Formula  Case  Method  Remark  Result
hydroxylated (-111) face of monoclinic-phase HfO<sub>2</sub> bearing 2.3 terminal and 2.3 bridging OH groups per square nanometer  Cl atom (in Cl2HHfO; bonded to Hf, and to Hf of the surface) of the adsorbed product of the step O-HfCl3* + H2O → O-HfCl2(OH)* + HCl (earlier: HfCl4 binds at O-H and loses Cl as HCl), surface concentration Γ = 0.76 nm⁻²  HSE06 ΔSCF on r2SCAN+rVV10 geometries  not checked against measurements; the product may have lower forms  core-level Cl 2p3/2 binding-energy shift (relative to Cl bonded to Hf in gaseous HfCl4) -2.47 eV
bare (0001)-oriented ruthenium surface  Cl atom (in Cl3Mo; bonded to Mo, and to Ru of the surface; Cl-Mo 2.36 Å, Cl-surface Ru 2.57 Å) of the adsorbed product of the step MoCl4* → MoCl3* + Cl* (earlier: MoCl5 dissociates at its bond to Cl), surface concentration Γ = 0.99 nm⁻²  PBEsol ΔSCF on r2SCAN+rVV10 geometries  not checked against measurements; the product may have lower forms  core-level Cl 2p3/2 binding-energy shift (relative to Cl bonded to H in gaseous HCl, after adding the adsorbate-free surface's work function) -3.39 eV
α-cristobalite SiO2(101) with 4.9 single silanols per nm²  Cl atom (in Cl2H2MoO2; bonded to Mo; accepting 2 H bonds from O) of the adsorbed product of the step O-MoCl3(OH)* + H2O → O-MoCl2(OH)2* + HCl (earlier: MoCl5 binds at O-H and loses Cl as HCl, then H2O replaces the grafted group's Cl with OH, releasing HCl), coverage 0.61 per nm²  r2SCAN ΔSCF on r2SCAN+rVV10 geometries  not checked against measurements; the product may have lower forms  core-level Cl 2p3/2 binding-energy shift (relative to Cl bonded to H in gaseous HCl) -2.79 eV; initial-state part of the Cl 2p3/2 shift (relative to Cl bonded to H in gaseous HCl) -0.49 eV; final-state (screening) part of the Cl 2p3/2 shift (relative to Cl bonded to H in gaseous HCl) -2.30 eV
hydroxylated (0001) surface of α-Al<sub>2</sub>O<sub>3</sub> with a bridging OH density of 15.3 nm⁻²  Cl atom (in Cl3Hf; bonded to Hf; accepting an H bond from O; Cl-Hf 2.44 Å) of the adsorbed product of the step O-H* + HfCl4 → O-HfCl3* + HCl, surface concentration Γ = 0.73 nm⁻²  PBEsol ΔSCF on r2SCAN+rVV10 geometries  not checked against measurements; the product may have lower forms  core-level Cl 2p3/2 binding-energy shift (relative to Cl bonded to Hf in gaseous HfCl4) -3.65 eV
amorphous InGaZnO<sub>4</sub> with 6.9 OH groups/nm²  Cl atom (in Cl5Si2; bonded to Si; one of 5 alike) of the adsorbed product of the step O-H* + Si2Cl6 → O-Si(SiCl3)Cl2* + HCl (SiCl3 = trichlorosilyl), surface concentration Γ = 0.86 nm⁻²  PBEsol ΔSCF on r2SCAN+rVV10 geometries  not checked against measurements; one small patch, and a learned potential made the glass; the surface is metastable, as it has a lower form; the product may have lower forms  core-level Cl 2p3/2 binding-energy shift (relative to Cl bonded to Si in gaseous Si2Cl6) -1.41 eV
Mo(110)-(2×1) with 0.5 ML of O in threefold hollow sites  Cl atom (bonded to 3 Mo of the surface) of reacted BCl3 (split into BCl2 (on Mo and O) and Cl (on Mo)), surface concentration Γ = 0.89 nm⁻²  r2SCAN ΔSCF on r2SCAN+rVV10 geometries  not checked against measurements; other products may be lower  core-level Cl 2p3/2 binding-energy shift (relative to Cl bonded to B in gaseous BCl3, after adding the adsorbate-free surface's work function) -2.86 eV; initial-state part of the Cl 2p3/2 shift (relative to Cl bonded to B in gaseous BCl3, after adding the adsorbate-free surface's work function) 0.50 eV; final-state (screening) part of the Cl 2p3/2 shift (relative to Cl bonded to B in gaseous BCl3, after adding the adsorbate-free surface's work function) -3.36 eV